First-principles data

Within DFT (LDA), rutile GeO2 [P42/mnm] (-0.8% biaxial strain in the (001) plane) is found to have an energy relative to the unstrained cell of 1.669 meV/atom and a mean in-plane stress, positive in tension of -3.412 GPa. Within SevenNet-l3i5 (machine-learned potential), dyscrasite (Ag₃Sb) [Pmm2] (+1.6% uniaxial strain along [100]) (remark: doubtful: it relaxed to a cell whose proportions differ from the given one's by over 8%) is found to have an energy relative to the unstrained cell of 0.159 meV/atom and a uniaxial stress, positive in tension of 0.148 GPa. BaZrFe4P4 [C2/m] (+1.6% biaxial strain in the (100) plane, other dimensions held) was studied in DFT-PBE (remark: doubtful), where its energy relative to the unstrained cell equals 8.335 meV/atom. Within DFT-PBE, hexagonal GaLuO₃ [P6₃/mmc] (-2.4% biaxial strain in the (11-20) plane) (remark: doubtful) is found to have an energy relative to the unstrained cell of 11.72 meV/atom. orthorhombic Ag₃CuIn₈ [C222] (-4.5% biaxial strain in the (001) plane, other dimensions held) was studied in PET-MAD-S 1.6 (machine-learned potential), where its energy relative to the unstrained cell equals 41.68 meV/atom and its mean in-plane stress, positive in tension equals -7.697 GPa. monoclinic Co₂Ge₈NiPt [C2/m] (+0.8% biaxial strain in the (001) plane) was studied in PET-OMat-S (machine-learned potential), where its energy relative to the unstrained cell equals 0.645 meV/atom and its mean in-plane stress, positive in tension equals 0.872 GPa. A sheet of HfSn2SSe5 (+0.75% biaxial strain in its plane) was studied in MACE-MPA-0 (machine-learned potential), where its energy relative to the unstrained cell equals 1.076 meV/atom and its mean in-plane stress, positive in tension equals 0.527 N/m. tetragonal Al₂BiLaO₆ [I4̄2m] (-0.75% biaxial strain in the (001) plane) was studied in CHGNet 0.3.0 (machine-learned potential), where its energy relative to the unstrained cell equals 1.184 meV/atom and its mean in-plane stress, positive in tension equals -2.283 GPa. baddeleyite-type NOTa (+0.8% biaxial strain in the (010) plane) was studied in PET-OMat-S (machine-learned potential), where its energy relative to the unstrained cell equals 1.923 meV/atom and its mean in-plane stress, positive in tension equals 3.525 GPa. orthorhombic CrO₈V₃ [Cmmm] (+1% biaxial strain in the (001) plane) was studied in revPBE (remark: doubtful: it includes the strain energy of another functional's geometry), where its energy relative to the unstrained cell equals -4.573 meV/atom. inverse perovskite Ca₃OSn (+3.6% shear strain between [001] and [110]) was studied in r²SCAN+D3(BJ), where its energy relative to the unstrained cell equals 5.121 meV/atom and its shear stress equals 2.065 GPa. Within DFT-PBEsol, monoclinic InLuO₈Ta₂ [P2] (+1.5% biaxial strain in the (001) plane) is found to have an energy relative to the unstrained cell of 4.160 meV/atom and a mean in-plane stress, positive in tension of 3.878 GPa. Within DFT-PBEsol, trigonal C₆Si₅Sn [P3m1] (+1.5% uniaxial strain along [0001]) is found to have an energy relative to the unstrained cell of 3.708 meV/atom and a uniaxial stress, positive in tension of 7.084 GPa. rhombohedral Al₂GaIn₂P₅ [R3m] (+3.6% uniaxial strain along [1-100]) was studied in SevenNet-l3i5 (machine-learned potential), where its energy relative to the unstrained cell equals 8.857 meV/atom and its uniaxial stress, positive in tension equals 3.536 GPa. Within Tersoff (force field), Ge [P43212] (-0.75% uniaxial strain along [110]) is found to have an energy relative to the unstrained cell of 0.248 meV/atom and a uniaxial stress, positive in tension of -0.492 GPa. Within SevenNet-0 (machine-learned potential), cubic PtSiTi [F4̄3m] (-0.8% biaxial strain in the (001) plane) is found to have an energy relative to the unstrained cell of 0.848 meV/atom and a mean in-plane stress, positive in tension of -0.978 GPa. cubic gadolinium stannate [Fd3̄m] (-4.5% biaxial strain in the (001) plane) was studied in rigid-ion Morse (force field), where its energy relative to the unstrained cell equals 59.10 meV/atom and its mean in-plane stress, positive in tension equals -16.84 GPa. monoclinic CoNi₂PtSi₄ [Pm] (+2% uniaxial strain along [001], other dimensions held) was studied in GFN1-xTB (tight binding) (remark: doubtful: it relaxed to a cell whose proportions differ from the given one's by over 8%), where its energy relative to the unstrained cell equals 2.754 meV/atom and its uniaxial stress, positive in tension equals 2.963 GPa. orthorhombic N₅Ti₃V₂ [Immm] (-1% uniaxial strain along [100]) was studied in PET-MAD-S 1.6 (machine-learned potential), where its energy relative to the unstrained cell equals 0.993 meV/atom and its uniaxial stress, positive in tension equals -3.476 GPa. CGeTi₂ MAX phase [P6₃/mmc] (-2.25% uniaxial strain along [0001], other dimensions held) was studied in LAK (remark: doubtful: it includes the strain energy of another functional's geometry), where its energy relative to the unstrained cell equals 21.49 meV/atom. Within rigid-ion Morse (force field), monoclinic Ge₂O₈SiSn [C2/m] (+3% biaxial strain in the (001) plane, other dimensions held) is found to have an energy relative to the unstrained cell of 32.75 meV/atom and a mean in-plane stress, positive in tension of 16.78 GPa. Within PET-OMat-S (machine-learned potential), FeCoB2 [Pmn21] (+3% biaxial strain in the (001) plane) is found to have an energy relative to the unstrained cell of 19.44 meV/atom and a mean in-plane stress, positive in tension of 12.64 GPa. orthorhombic BiIO₂Sr [Cmcm] (-1% biaxial strain in the (010) plane) was studied in DFT-PBE, where its energy relative to the unstrained cell equals 1.621 meV/atom and its mean in-plane stress, positive in tension equals -1.093 GPa. Within DFT-PBE, rutile stannic oxide (-1.5% uniaxial strain along [001]) is found to have an energy relative to the unstrained cell of 2.660 meV/atom and a uniaxial stress, positive in tension of -4.425 GPa. Within PET-OMat-S (machine-learned potential), AlCoPtNi [Pmmm] (+1% uniaxial strain along [001]) is found to have an energy relative to the unstrained cell of 0.452 meV/atom and a uniaxial stress, positive in tension of 1.170 GPa. Within rigid-ion Morse (force field), rhombohedral magnesium metastannate [R32] (+2.4% uniaxial strain along [11-20]) is found to have an energy relative to the unstrained cell of 3.920 meV/atom and a uniaxial stress, positive in tension of 4.631 GPa. monoclinic GeO₄Zr [P2₁/m] (+2% uniaxial strain along [010], other dimensions held) was studied in DFT-PBE, where its energy relative to the unstrained cell equals 2.829 meV/atom and its uniaxial stress, positive in tension equals 4.000 GPa. Within PET-OMAD-S (machine-learned potential), monoclinic C₃Hf₈N₃ [C2/m] (-1% biaxial strain in the (001) plane) is found to have an energy relative to the unstrained cell of 3.561 meV/atom and a mean in-plane stress, positive in tension of -4.346 GPa. Within DFT-r2SCAN, tetragonal MoO₆W [P4/nmm] (-1% biaxial strain in the (001) plane) is found to have an energy relative to the unstrained cell of 3.711 meV/atom and a mean in-plane stress, positive in tension of -4.053 GPa. Within PET-OMat-S+D3(BJ) (machine-learned potential), In3Sb3SeTe8 [Cm] (+1.6% biaxial strain in the (001) plane, other dimensions held) is found to have an energy relative to the unstrained cell of 4.638 meV/atom and a mean in-plane stress, positive in tension of 1.472 GPa. Within MACE-MPA-0 (machine-learned potential), rhombohedral Mn₂Te₃ [R3̄c] (+1.6% biaxial strain in the (0001) plane, other dimensions held) is found to have an energy relative to the unstrained cell of 2.666 meV/atom and a mean in-plane stress, positive in tension of 1.037 GPa. Within PET-OMat-S (machine-learned potential), CsCl-type AgLi [Pm3̄m] (+2% uniaxial strain along [110]) is found to have an energy relative to the unstrained cell of 0.484 meV/atom and a uniaxial stress, positive in tension of 0.546 GPa.